Calculated properties

Task: estimate the r2SCAN+rVV10 result for Gd_Ga substitutional defect at the 180° DW on (21$\bar{3}$0) in wz-GaN (an IDB* with a kink every 2½ cells, whose step moves those kinks, charge 0, one defect per 87 Å² of wall) (remark: not checked against measurements).
Answer: binding energy between defect and domain wall, E$_b$ > 0 for attraction 0.141 eV and magnitude of the defect energy difference between the two domains 0.000 eV

Task: estimate the DFT-r2SCAN result for an O atom (bonded to 4 In; 3.23 Å from the defect) at an O vacancy holding one H (charge +1; as H on metal; the missing O was bonded to 1 In, 2 Ga and 1 Zn; nearest metals Ga at 1.8 Å, Zn at 1.8 Å, In at 2.2 Å, Ga at 2.9 Å and In at 3.7 Å) in amorphous oxide with a metal composition of In:Ga:Zn = 2:1:1 (remark: such values missed their lab check; a learned potential made the glass).
Answer: oxygen-17 quadrupolar coupling C_Q 2.03 MHz and EFG tensor asymmetry 0.72

Task: estimate the HSE06 on r2SCAN geometries result for an H atom (neighbours Ga at 1.66 Å (which has 3 O), In at 1.95 Å (4 O); nearest O at 2.70 and 2.77 Å) at an O vacancy holding one H (charge +1; as H on metal; the missing O was bonded to 1 In and 2 Ga; nearest metals Ga at 1.7 Å, In at 2.2 Å, Ga at 2.4 Å, In at 3.2 Å and Ga at 3.6 Å) in amorphous In-Ga mixed oxide with a molar In-to-Ga ratio of 1:2 (remark: such values missed their lab check, which had only other elements; a learned potential made the glass).
Answer: electric quadrupole coupling constant C_Q of the ²H nucleus 0.072 MHz and EFG tensor asymmetry 0.24

Task: estimate the DD-PBE0 on r2SCAN geometries result for an extra Ge atom in H-free amorphous silicon oxycarbide with 9% C (charge +2, Fermi level at mid-gap, mean over cells' lowest sites) (remark: not checked against measurements; the glass is a bond-switching model).
Answer: solution energy relative to an isolated Ge atom -1.33 eV

Q: What does PBEsol ΔSCF on r2SCAN+rVV10 geometries give for a C atom (bonded to 2 C and F) of intact adsorbed hexafluorobutadiene on bare monoclinic ZrO2(-111) (coverage 0.75 per nm²) (remark: its lab check passed, but had no case like this; at best metastable, as a reacted form is lower)?
A: The C 1s core ionization energy (relative to the vacuum level of the surface with no adsorbate, calibrated using one experimental peak) is 292.16 eV.

Task: estimate the binary-encounter-Bethe (BEB) theory on Hartree-Fock orbitals with an ωB97M-V threshold result for gaseous InMe(NH3) (name: ammine(methyl)indium) (remark: this method missed its lab check).
Answer: maximum total ionisation cross section by electron impact 11.2 Å²

Q: What does DFT-HSE06 give for a C dangling bond (backed by three C) with added H near the interface of SiO2 on diamond(111) (0.9 Å into the diamond from interface 2) (remark: one site in one model; a lower structure may be missing; not checked against measurements)?
A: The passivation reaction energy (negative if exothermic) exchanging atoms with H2 molecules (Fermi level at mid-gap of diamond) is -2.23 eV.

Q: What does r2SCAN+rVV10 give for layered hexagonal AlN alloyed with Zn and Ti (8.33% and 8.33% of the cation sublattice, respectively), flat layers imposed (clamped to the wurtzite phase's (0001) plane at +2% biaxial strain, one quasi-random Al40Zn4Ti4N48 cell) (remark: not checked against measurements)?
A: The energy above the wurtzite film is 221.2 meV per formula unit.